Simulation summary

r2SCAN gives GaAl2As2Sb in Imm2 (+3.6% (010) biaxial strain) a longest Al bond length in the first coordination shell of 2.687 Å and a lattice strain Δd/d0 of the (010) planes of -1.696 %.